HSE06 ΔSCF on r2SCAN+rVV10 geometries gives a surface Hf atom (bonded to 6 O, and to O of the adsorbate; 1.2 Å below the adsorbate-free surface's top heavy atom) beside intact adsorbed CO2 on bare monoclinic HfO2(001) (coverage 0.95 per nm²) (remark: its lab check passed, but had no case like this; the surface is metastable, as it has a lower form; less sure for a transition metal in a compound) a Hf 4f7/2 binding energy shift relative to the substrate peak of 0.33 eV.

GGA-PBEsol predicts that the band of the antisymmetric W-F stretch of F bonded to Ru and W (one mode per cell) at the reacting site before the step WF4* → WF3* + F* (earlier: WF6 dissociates at its bond to F, then the fragment gives F to the face) on bare (0001)-oriented Ru (1.0 nm² cell) has an average length of the bonds undergoing the stretching vibration of 1.945 Å.

r²SCAN predicts that an ordered alloy with Si substituting for 1 of 8 N atoms in titanium nitride in Fm-3m (neutral Ti8N7Si cell of symmetry Fm-3m, in tension along [100], other stresses relaxed) (remark: not checked against measurements; earlier instabilities weren't tested; the pure host has one before its peak) has an ideal tensile strength (first maximum of the true stress) of 29.1 GPa, an engineering tensile strain at peak stress of 15 % and a relative change in ideal tensile strength (ITS) compared with the undoped material of -8.4 %.

RPBE//rev-vdW-DF2 predicts that the decomposition of adsorbed C6H6 to an adsorbed CCHCHCHCHCH ring and an adsorbed hydrogen atom on Rh(100) (remark: not checked against measurements) has a reaction energy relative to isolated adsorbed species, without coadsorbate interactions of 0.98 eV.

DD-RSH-CAM predicts that Pb at the B position (PbB) in c-boron nitride has a r_min(Pb–N), charge state q = +1 of 1.92 Å, an off-center displacement of Pb (charge state +1) of 0.01 Å, a r_min(Pb–N), charge state q = 0 of 1.98 Å and an off-center displacement of Pb (charge state 0) of 0.00 Å.

PBEsol on r2SCAN geometries gives N on O's site (4.0 Å into the orthorhombic Hf0.5Zr0.5O2 from the electrode's outer plane that the polarization points towards; nearest its centre are N at 0.0 Å, Hf at 2.0 Å and Zr at 2.1 Å) in a stack of TiN(111)–orthorhombic Hf0.5Zr0.5O2–TiN(111) sandwich structure with its oxygen content raised by 5.6 atoms/nm² (remark: atoms' shifts narrowly missed their lab check; one small model of the interface; the oxide has a head-to-head domain wall) an initial-state Hf 4f XPS shift produced by the defect at a single atomic site 2.0 Å from its center of -0.31 eV, an initial-state Zr 3d XPS shift produced by the defect at a single atomic site 2.1 Å from its center of -0.22 eV, an initial-state Hf 4f XPS shift produced by the defect at a single atomic site 2.1 Å from its center of -0.27 eV, an initial-state Zr 3d XPS shift produced by the defect at a single atomic site 2.4 Å from its center of 0.02 eV, a defect-induced chemical shift of the oxygen 1s binding energy (initial state, one atom, lower-valued of 2 environments at 2.5 Å from the defect centre) of -0.22 eV and a change in O 1s binding energy on introducing the defect (initial-state model, single atom, higher in value of 2 kinds of site 2.5 Å from the defect centre) of -0.08 eV.

HSE06 on r2SCAN geometries gives an In atom (bonded to 6 O; 2.61 Å from the defect) at interstitial H (charge +1; as a hydroxyl; nearest metals Ga at 2.3 Å, In at 2.6 Å, In at 2.6 Å, Ga at 2.7 Å and Ga at 2.7 Å) in amorphous In-Ga mixed oxide with a molar In-to-Ga ratio of 1:2 (remark: such values missed their lab check, which had only other elements; a learned potential made the glass; the sign means little, as η is near 1) an indium-115 quadrupolar coupling C_Q of 218 MHz.

HSE gives the Al-K pair (Al_Si–K_i) in quartz (silica) in P3_221 (charge +1, spin 1/2, about C1 symmetry, nucleus: Si with 4 O at 1.60 to 1.63 Å, 3.47 Å from the atom with the most spin) (remark: HSE06, which gave the structure, may spread the hole too far; the isotropic part lacks core polarization) a ²⁹Si HFC Axx (principal value of smallest magnitude) of 12.1 MHz, an intermediate-magnitude principal value of the ²⁹Si hyperfine tensor of 13.0 MHz and a largest-magnitude principal value of the ²⁹Si hyperfine tensor of 13.9 MHz.

HSE predicts that Sc at the Cu position (ScCu) in cuprous oxide in Pn-3m has a r_min(Sc–O), charge state q = +2 of 1.98 Å, an off-center displacement of Sc (charge state +2) of 1.24 Å, a r_min(Sc–O), charge state q = +1 of 2.00 Å, an off-center displacement of Sc (charge state +1) of 1.21 Å, a r_min(Sc–O), charge state q = 0 of 2.00 Å and an off-center displacement of Sc (charge state 0) of 1.18 Å.

RPBE//rev-vdW-DF2 gives SiCl4 adsorbed on Si-terminated PtSi(011) (axes b < a < c) precovered with 5.1 F per nm² (1.58 nm² cell) (remark: the same calculation in rev-vdW-DF2 missed its lab check on clean surfaces) a surface binding energy of the adsorbate, Eb (negative if bound) of 0.32 eV and a ΔE_ads relative to the clean surface (positive = weaker adsorption) of 0.08 eV.

HISS predicts that an O vacancy near the interface of SiO2 on the polar faces of 4H-SiC (model 3) (1.1 Å into the amorphous SiO2 from interface 1, the Si face, (0001), of 4H-SiC against SiO2, at a site bonded to 2 Si) (remark: one site in one model; the same calculation in HSE06 missed its lab check) has an effective U for charge state +1 of -0.07 eV and an effective U for charge state 0 of 2.97 eV.

rev-vdW-DF2 predicts that an ordered monolayer of the phosphonic acid C6H6F9O3P (R-PO(OH)2 → RPO3H* + H*, R = 1H,1H,2H,2H-perfluorohexyl, H* on a surface anion) on bare m-ZrO2(-111) surface (2.25 molecules per nm², 1 per cell) (remark: this kind of calculation missed its lab check; such changes were mostly too negative; protons moved, so the layer isn't quite the equation's product) has a work function change upon coating (vacuum level shift, no band bending) of 0.18 eV.

r2SCAN on r2SCAN+rVV10 geometries predicts that a surface Al atom (bonded to 4 O, and to N of the adsorbate; 1.8 Å below the adsorbate-free surface's top heavy atom) beside intact adsorbed Zr(NMe2)4 on amorphous Al2O3 surface at a coverage of 7.2 OH per nm² (coverage 0.45 per nm²) (remark: one small patch, and a learned potential made the glass; the surface is metastable, as it has a lower form; at best metastable, as a reacted form is lower) has a ground-state QTAIM charge of Al of 2.50 e and a Bader atomic charge q(Al) in the core-hole final state, hole charge counted of 2.90 e.

r²SCAN predicts that an O atom (bonded to 2 In and 2 Zn; 3.75 Å from the defect) at interstitial H (charge +1; as a hydroxyl; nearest metals Zn at 2.4 Å, Zn at 2.5 Å, Zn at 2.5 Å, In at 2.8 Å and Zn at 2.9 Å) in amorphous In-Zn oxide (In:Zn = 2:1) (remark: such values missed their lab check; a learned potential made the glass) has a ¹⁷O C_Q of 1.59 MHz and a quadrupolar asymmetry parameter ηQ of 0.37.

ωB97M-V//r2SCAN+rVV10 gives the etch step (*Si)2(*SiH)Si(OH) + HF(g) + HF(g) → (*Si)2(*SiH)SiF + HF(g) + H2O(g) (HF replacing OH, with a second HF as the proton's relay) on Si(100)-(2×1), with one OH and one H on each dimer, and every OH on the same side of the row (1.18 nm² cell) (remark: r2SCAN+rVV10 missed its lab check on barriers; a barrierless path may exist; a higher saddle may lie on the way; the saddle covers only a later part of the step; the surface is metastable, as it has a lower form) an E(TS) − E(adsorbed state) of 0.72 eV and an overall energy barrier, desorption included (largest energy rise from any state to any later state) of 1.00 eV.

r²SCAN predicts that a single quintuple layer of Ga2S2Se in the α-In2Se3 type with S-Ga-Se-Ga-S atomic sheets from the bottom (in a form with both metals fourfold, on the polar form's lattice) (remark: not checked against measurements) has an energy measured from that of the polar configuration of 54.78 meV per 5-atom cell.

rev-vdW-DF2 gives an ordered monolayer of the phosphonic acid C6H2F5O3P (R-PO(OH)2 → RPO3H* + ½ H2, R = pentafluorophenyl) on uncoated RuAl(110) substrate (2.66 molecules per nm², 1 per cell) (remark: this kind of calculation missed its lab check; r2SCAN+rVV10's magnetism here may be an artefact; such changes were mostly too negative) a work function shift relative to the uncoated surface of 0.04 eV.

r2SCAN molecular dynamics predicts that the recoil ejection of Ge from the surface of clean Ge(100)-p(2×2) with buckled dimers (kick 50° from the outward normal at a random open azimuth to the Ge atom, which has 3 Ge-Ge bonds to the surface and is outermost, 1.28 nm² cell at 0 K, one trajectory after a recoil of 11.08 eV) has a potential energy change at 158.71 fs of 4.71 eV and a potential energy change at 201.64 fs of 5.05 eV.

r²SCAN gives an O atom (bonded to 3 In and 1 Ga; 3.22 Å from the defect) at an O vacancy (charge +2; the missing O was bonded to 3 In and 1 Ga; nearest metals In at 2.1 Å, Ga at 2.4 Å, In at 2.5 Å, In at 2.7 Å and Ga at 3.3 Å) in amorphous In-Ga mixed oxide with a molar In-to-Ga ratio of 3:1 (remark: not checked against measurements; a learned potential made the glass; without the cell's charged background, about 0.2 eV higher per unit of positive charge; with the core hole its sign may differ) an initial-state oxygen 1s core-electron binding energy minus its mean value in the film without defects of -0.02 eV and a defect-induced initial-state shift in the O 1s binding energy of the same atom of 0.23 eV.

RPBE//r2SCAN+rVV10 predicts that the reaction H* + H* → H2(g) (recombinative desorption) at two bonded surface atoms (In-H and P-H) on otherwise clean InP(110) (1.47 nm² cell) (remark: r2SCAN+rVV10 missed its lab check on barriers; a higher saddle may lie on the way) has an Ea of 1.56 eV and an energy barrier of the reverse surface reaction, from adsorbed products of 1.52 eV.

RPBE gives a single W adatom on Ta(110) with Ga in a quarter of its top layer (remark: the same calculation in r2SCAN+rVV10 missed its lab check on metal adatoms; the added element's arrangement is assumed) an energy change on adsorbing an isolated atom on the surface (negative if bound) of -6.026 eV.

HSE06-D3(BJ)//r2SCAN+rVV10 predicts that the reaction O-ZnCl* + H2O → O-Zn(OH)* + HCl (co-reactant's ligand exchange; following O-H* + ZnCl2 → O-ZnCl* + HCl; the grafted Zn is bonded to one O and one OH of the surface) on hydroxylated rutile SnO2(110) (4.7 terminal OH nm⁻², 4.7 bridging OH nm⁻²) (1.29 nm² cell) (remark: r2SCAN+rVV10 missed its lab check on barriers; a lower path may exist; no saddle was found; other bonds change too; sensitive to the slab's thickness) has a barrier height referenced to the adsorbed state of 1.97 eV.

G₀W₀@r2SCAN + r2SCAN relaxation energies predicts that interstitial Co in HfZrO4 in Cmmm (remark: a lower state may be missing; less sure for a partly filled d or f shell; an unsure finite-size correction; the host's gap may be too narrow; not converged with the cell's size; not checked against measurements) has a (4+/3+) thermodynamic transition level above the valence band edge of 0.44 eV.

ωB97X-D3(BJ) gives the reactant complex of the gas-phase protolysis Zn(C2H5)(NH2) + NH3 → Zn(NH2)2 + C2H6 (singlet) a zinc–carbon distance for the bond that the reaction cleaves of 1.97 Å, a Mayer bond order of the Zn–C bond broken in the reaction of 0.98, a hydrogen–nitrogen distance for the bond that the reaction cleaves of 1.01 Å, a Mayer bond order of the H–N bond broken in the reaction of 0.98, a Zn-N bond distance (bond that forms during the reaction) of 2.28 Å and a MBO(Zn–N) for the bond formed during the reaction of 0.24.

r²SCAN gives a Ga atom (bonded to 5 O; 3.98 Å from the defect) at an O vacancy (charge +2; the missing O was bonded to 1 In and 2 Ga; nearest metals Ga at 2.2 Å, Ga at 2.4 Å, Ga at 2.8 Å, Ga at 2.8 Å and In at 2.9 Å) in amorphous In-Ga mixed oxide with a molar In-to-Ga ratio of 1:5 (remark: not checked against measurements; a learned potential made the glass; without the cell's charged background, about 0.2 eV higher per unit of positive charge; with the core hole its sign may differ) an initial-state gallium 1s core-electron binding energy minus its mean value in the film without defects of 0.02 eV and a defect-induced initial-state shift in the Ga 1s binding energy of the same atom of 0.16 eV.

LAK ΔSCF on r2SCAN geometries predicts that a Ga atom (with a share of the trapped electrons; neighbours O at 1.87, 1.93 and 2.01 Å; nearest metal In at 2.56 Å; 3.28 Å from the defect) at interstitial H (charge -1; as a hydroxyl; nearest metals In at 2.4 Å, Ga at 2.5 Å, Ga at 2.7 Å, In at 2.8 Å and In at 2.8 Å) in amorphous In-Ga-Zn oxide (In:Ga:Zn = 1:4:1) (remark: not checked against measurements; a learned potential made the glass; metals trap two of the electrons, and in HSE06 such forms are almost never as stable as charge +1; includes a lasting rearrangement of the glass; without the cell's charged background, about 0.2 eV higher per unit of positive charge) has a Ga 2p binding energy relative to the average for gallium in the defect-free film of -0.45 eV.

r²SCAN gives amorphous W2C with one W atom replaced by K (mean over sites) (remark: not checked against measurements; a learned potential made the glass) an E_sub with μ_K and μ_W set to the bulk elements of 3.69 eV.

GGA-PBEsol predicts that Pca2₁ Hf0.5Zr0.5O2 with an uncompensated oxygen-vacancy concentration of 3.12% of the O sublattice ((001) film at -2% biaxial strain, one quasi-random Hf16Zr16O62 cell, uniform polarization reversal with oxygen crossing the cation planes, through Pbcm) (remark: not checked against measurements) has a polarisation switching barrier of 118.2 meV per formula unit, an energy difference between the reversed and initial states at fixed dopant positions of 2.0 meV per formula unit and a Psp (half the switching charge along c) of 64.7 μC/cm2.

LAK on r2SCAN geometries gives an O atom (bonded to 4 Zn at 1.90 to 2.01 Å) in amorphous Ga-Zn mixed oxide with a molar Ga-to-Zn ratio of 1:2 (defect-free, quenched sample 5) (remark: such values missed their lab check; a learned potential made the glass) a ¹⁷O C_Q of -1.13 MHz.

binary-encounter-Bethe (BEB) theory on G0W0 levels//ωB97X-D3(BJ) gives gaseous Mn(OAc)2 (name: bis(acetato)manganese) (remark: not checked against measurements) a ⟨σ_ion v⟩ for Maxwellian electrons at kT_e = 2 eV of 2.4e-16 m³/s, a ⟨σ_ion v⟩ for Maxwellian electrons at kT_e = 3 eV of 2.4e-15 m³/s, a ⟨σ_ion v⟩ for Maxwellian electrons at kT_e = 5 eV of 1.8e-14 m³/s and a ⟨σ_ion v⟩ for Maxwellian electrons at kT_e = 10 eV of 1.1e-13 m³/s.

ωB97M-V without VV10//ωB97X-D3(BJ) predicts that gaseous NiF(iPr-amd) (name: (N,N'-diisopropylacetamidinato)fluoronickel) (remark: not checked against measurements) has a static electronic polarizability (αxx + αyy + αzz)/3 of 20.9 Å^3.

binary-encounter-Bethe (BEB) theory on G0W0 levels//ωB97X-D3(BJ) gives gaseous GaCl(NEtMe) (name: chloro(ethylmethylamido)gallium) (remark: not checked against measurements) an electron energy E_max at peak ionization cross section of 72 eV.